First-principles data

| Formula | Symmetry | System | Functional | Defect formation energy [eV] |
|---|---|---|---|---|
| MnRh3Zn4 | P4/mmm | neutral Mn-on-Zn antisite (next to 8 Rh and 6 Zn), 32-atom cell, from the pure elements | MACE-MPA-0 (machine-learned potential) | 0.22 |